Crystal & Space group & Functional & Remark & Energy per atom referenced to the I4/m atomic arrangement [meV atom⁻¹] \\
\hline
ordered CaHf$_{0.5}$Ti$_{0.5}$O$_{3}$ & P4/mbm & PBEsol & - & 4.827 \\
ScLiK$_{2}$Br$_{6}$ & P4/mbm & HSE06 & doubtful: it includes the strain energy of another functional's geometry & 49.22 \\
Sr2RuMnO6 & P4/mbm & r2SCAN & doubtful: the cells may be in different spin or electronic states, so their differences needn't come from the stated change & -60.94 \\